DFT results

Formula  Space group  Case  Method  Remark  Result
cubic TiTa<sub>3</sub>C<sub>4</sub>  Pm-3m  dilute limit of Cu doping  r2SCAN  -  heat of solution of Cu 2.77 eV; heat of solution of Cu at saturation 2.77 eV; change of volume by one atom of Cu 8.3 Å³; excess of the heat at saturation over that from the element 0.00 eV
MgNb2O6  Pbcn  (010) surface  HSE06, as a correction to r²SCAN+rVV10  about 0.7 eV less on a face of like energy  ionisation energy by HSE06 8.54 eV; electron affinity by HSE06 at the most stable face 3.34 eV
tetragonal SmBiOS<sub>2</sub>  P4/nmm  -  r²SCAN+rVV10  -  density 6.71 g/cm³; energy above competing phases 29 meV/atom
cubic Sc<sub>31</sub>TaAg<sub>32</sub>  Im-3m  -  PBEsol  the magnetic order is undecided  net moment 0.0 μB/atom
monoclinic Cu<sub>8</sub>Sn<sub>3</sub>MoSe<sub>4</sub>S<sub>8</sub>  Cm  -  r²SCANh  -  volume 21 Å³/atom
orthorhombic Zn<sub>2</sub>VN<sub>3</sub>  Cmc2<sub>1</sub>  -  r2SCAN  -  volume 11 Å³/atom
cubic Ca<sub>3</sub>Rh<sub>4</sub>Ga<sub>4</sub>  I-43m  -  r2SCAN  -  density 6.15 g/cm³; energy above competing phases 31 meV/atom; cohesive energy 4.32 eV/atom; states at Fermi level 0.30 per eV per atom
B2 IrGa  -  -  r2SCAN  -  energy of the cheapest swap of two unlike atoms 2.38 eV
rhombohedral Ta<sub>3</sub>C (10-11)  R-3m  -  r2SCAN  -  work function 4.0 eV
MgZn7Se8  F-43m  Cr on Zn's site  the study of a defect in HSE06 (with r²SCAN's lattice and size correction)  -  defect's donor level by HSE06, below the conduction-band bottom 2.00 eV; defect's acceptor level by HSE06, above the valence-band top 2.19 eV; defect's deepest level by HSE06, from the nearer band edge 0.49 eV
orthorhombic BaZn<sub>2</sub>Sb<sub>2</sub> (0 1 1)  Pnma  -  r²SCAN+rVV10  -  surface energy 0.7 J/m2
tetragonal LiHf<sub>3</sub>Rh<sub>4</sub>  P4/mmm  -  r2SCAN  -  elongation of the equilibrium shape 1; flatness of the equilibrium shape 1.37; share of the equilibrium shape on its main form of face 24.1 %; mean surface energy of the equilibrium shape 1.69 J/m²; formation energy of a 5 nm particle -0.616 eV per atom; sphericity of the equilibrium shape 0.93
monoclinic Na<sub>2</sub>VO<sub>3</sub>  C2/m  -  r2SCAN  -  bulk modulus 100 GPa
triclinic CsSnTeSe<sub>2</sub>  P-1  -  HSE06  -  theoretical band gap 1.2 eV
tetragonal Pd<sub>3</sub>PtSe<sub>4</sub>  P4<sub>2</sub>/m  -  r2SCAN  -  energy of formation -0.4 eV/atom
rhombohedral Zr<sub>4</sub>CuC<sub>2</sub>N (01-18)  R-3m  -  r2SCAN  -  work function 3.3 eV
tetragonal Sc<sub>2</sub>Zr<sub>4</sub>N<sub>3</sub>  P4<sub>2</sub>/mnm  neutral vacant N site  r2SCAN  -  change of the net moment by a vacancy 0.00 μB
olivine-type Ca<sub>2</sub>GeO<sub>4</sub>  -  -  r2SCAN  -  static permittivity 8
cubic Mg<sub>3</sub>CdS<sub>4</sub>  P-43m  N on the S site  the study of a defect (r²SCAN, along one configuration coordinate)  -  width of the defect's emission band at half its height, at 300 K 0.46 eV; defect's Huang-Rhys factor 17.2
tetragonal Cr<sub>3</sub>B<sub>2</sub> (2 0 1)  P4/mbm  no spin  r2SCAN  -  work function 5.0 eV
rhombohedral Li<sub>2</sub>HfTeO<sub>6</sub>  R3  ion: O, by: vacancy, directions: 3  a learned potential (on structures that it relaxed and DFT didn't)  -  migration barrier for O by vacancies in all three directions, by a learned potential 1.72 eV
monoclinic Hf<sub>20</sub>V<sub>20</sub>C<sub>30</sub>F  C2/m  no spin  r2SCAN  -  density 9.71 g/cm³; cohesive energy 7.20 eV/atom; states at Fermi level 0.374 per eV per atom
orthorhombic Zr<sub>2</sub>S<sub>3</sub> (3 1 1)  Fddd  -  r2SCAN  -  work function 4.4 eV
triclinic Ca<sub>8</sub>Fe<sub>5</sub>Al<sub>3</sub>O<sub>20</sub>  P1  -  r²SCAN+U  -  bulk modulus 144 GPa
Sr2ZnWO6  P21/c  (111) surface  r2SCAN  -  surface energy 1.1 J/m2
orthorhombic HfPtZn (0 1 0)  Cmcm  -  r2SCAN  -  work function 4.4 eV
LaIn4  Imma  -  r2SCAN  -  energy of formation -0.5 eV/atom
monoclinic AgCdGaTe<sub>3</sub>  Cc  -  derived from HSE06, and from the study of doping limits (r²SCAN+rVV10, against HSE06's band edges)  -  span between the two doping limits 0.66 eV
cubic BaSrCaMoO<sub>6</sub>  F-43m  start: r²SCAN  G₀W₀@r²SCAN  -  least direct gap by G0W0 from r2SCAN 3.95 eV; excess of the least direct gap over the band gap by G0W0 from r2SCAN 0.06 eV
tetragonal HgGa<sub>4</sub>As<sub>4</sub>S  I-4  -  r2SCAN  -  energy of formation -0.4 eV/atom
triclinic Sc<sub>4</sub>Hf<sub>3</sub>O<sub>12</sub>  P-1  Al interstitial  r²SCAN, against HSE06's band edges  -  defect's donor level, below the conduction-band bottom 0.74 eV; defect's acceptor level, above the valence-band top 5.28 eV; defect's deepest level, from the nearer band edge 0.94 eV
rhombohedral CaSn<sub>4</sub>Te<sub>5</sub>  R-3m  against: InP  G₀W₀@r²SCAN  -  theoretical band gap by G0W0 0.71 eV